Calculated properties

Task: estimate the hybrid DFT (HSE06) result for Y on Al's site next to interstitial N in wurtzite AlN [P63mc] (charge 0, spin 1/2, about Cs symmetry, nucleus: N with 1 N at 1.34 Å, 2 Al at 1.79 to 1.91 Å and 1 Y at 2.29 Å, part of the defect and with the most spin, mean of 2 alike).
Answer: isotropic part of the nitrogen-14 hyperfine tensor 11.7 MHz, axial part b of the ¹⁴N hyperfine interaction (A∥ = a_iso + 2b) 21.2 MHz, quadrupolar coupling constant C_Q for nitrogen-14 -4.30 MHz, asymmetry parameter of the electric-field-gradient (EFG) tensor 0.39, spin density integrated over the atom's Voronoi cell 0.397 electrons and l = 0 projected spin population in the atom's PAW sphere 0.009 electrons

Q: What does PBEsol on HSE06 geometries give for a complex of Be on the Ga site and Ca on the Ga site in hexagonal gallium nitride (charge -1, spin 1/2, about C1 symmetry, nucleus: N with 1 Be at 1.80 Å, 2 Ga at 1.96 to 1.98 Å and 1 Ca at 2.25 Å, with the most spin)?
A: The isotropic part of the nitrogen-14 hyperfine tensor is 20.8 MHz, the axial part b of the ¹⁴N hyperfine interaction (A∥ = a_iso + 2b) is 27.0 MHz, the quadrupolar coupling constant C_Q for nitrogen-14 is 2.36 MHz and the spin density integrated over the atom's Voronoi cell is 0.580 electrons.

Q: What does DD-PBE0 on HSE06 geometries give for a complex of Si on the B site and the H interstitial in h-boron nitride [No. 194] (at the measured lattice, charge +1, spin 1/2, about Cs symmetry, nucleus: N with 2 B at 1.43 to 1.44 Å and 1 Si at 1.69 Å, 1.69 Å from the atom with the most spin, mean of 2 alike) (remark: this charge is never the stable one)?
A: The isotropic part of the nitrogen-14 hyperfine tensor is 14.6 MHz, the axial part b of the ¹⁴N hyperfine interaction (A∥ = a_iso + 2b) is 3.11 MHz, the quadrupolar coupling constant C_Q for nitrogen-14 is -1.37 MHz and the spin density integrated over the atom's Voronoi cell is 0.054 electrons.